[r2SCAN] LiSi11B6 (space group P-1): TD-DFT optical penetration depth δ_p at λ = 30.4 nm = 192.2 nm, TD-DFT optical penetration depth δ_p at λ = 58.4 nm = 32.9 nm, TDDFT reflectance at 30.4 nm = 0.25 %, TDDFT reflectance at 58.4 nm = 6.2 %